Sc2CI2 in R-3m; hybrid DFT (HSE06); μn along the channel 99.2 cm²/(V s); polar optical phonon scattering rate of channel electrons 44.5 per ps